First-principles data

Li4Ca3Si2N6 (#12) by r2SCAN => average volume per atom 11.2 A^3/atom